Simulation summary

Compound  Case  Method  Remark  Result
cluster of 5 Mg atoms on Ir(111)  lowest heaped or upright form  r2SCAN+rVV10  -  shortest Mg-Mg distance within the cluster 2.98 Å; shortest distance to a surface Ir atom 2.58 Å; net Bader charge on the cluster 4.32 e; net Hirshfeld spin moment on the cluster 0.0 μB; adhesion energy against the free cluster frozen in this shape (positive if bound) 11.30 eV
Mg_5 on tetragonal W₂N (β-Mo₂N type), clean (001) surface  lowest flat-lying form  DFT-PBEsol  the surface is metastable, as it has a lower form  shortest Mg-Mg distance within the cluster 3.04 Å; shortest distance to a surface N atom 2.12 Å; net Bader charge on the cluster 5.51 e; net Hirshfeld spin moment on the cluster 0.0 μB; adhesion energy against the free cluster frozen in this shape (positive if bound) 10.75 eV
magnesium cluster (n = 4) on a bare MgO(100) substrate  lowest flat-lying form  r2SCAN+rVV10  -  shortest Mg-Mg distance within the cluster 2.97 Å; shortest distance to a surface O atom 2.13 Å; net Hirshfeld spin moment on the cluster 0.0 μB; adhesion energy against the free cluster frozen in this shape (positive if bound) 2.63 eV
a 5-atom Mg cluster on bare TaC(100)  lowest flat-lying form  r2SCAN+rVV10  -  shortest Mg-Mg distance within the cluster 3.07 Å; shortest distance to a surface C atom 2.18 Å; net Hirshfeld spin moment on the cluster 0.0 μB; adhesion energy against the free cluster frozen in this shape (positive if bound) 8.51 eV